Simulation summary

an interstitial Ir atom in organosilicate glass (SiCOH) with one methyl per three Si atoms (charge state +2, averaged over the lowest-energy site in each cell) was studied in r²SCAN (remark: the glass is a bond-switching model), where its QTAIM charge of Ir equals 0.90 e and its spin moment of the whole cell (N↑ − N↓) equals 1 Bohr magnetons.